Simulation summary

According to rev-vdW-DF2, the dissociation of adsorbed CH3CHC(O)CHCHCHCH into adsorbed CH2CHC(O)CHCHCHCH and H on Ni(111) has a r(C···H) of the scissile bond in the transition structure of 1.48 Å, an abs(ν_imag) at the TS, rigid slab of 895 cm⁻¹, a net atomic Bader charges summed over the adsorbate in the transition state of -1.10 e and a ZPE difference between transition state and initial state of -0.16 eV. According to ωB97M-V/SMD//B3LYP-D4 with 12 explicit outer waters and a learned potential's vibrations, the aqueous conversion of [In(C4H4O6)(OH)(H2O)2] (octahedral, singlet, ligand bound by 1 alcohol OH and 2 carboxyl O, protonated at alcohol O and coordinated alcohol O) to [In(C4H4O6)(OH)(H2O)5] (pentagonal bipyramidal, singlet, ligand bound by 1 carboxyl O, protonated at alcohol O ×2) (balanced by liquid water; ligand, in any protonation state: L-tartrate) (remark: not checked against measurements; unsure by about 10 kJ/mol) has a standard ΔG at 25 °C of 21.0 kJ mol⁻¹.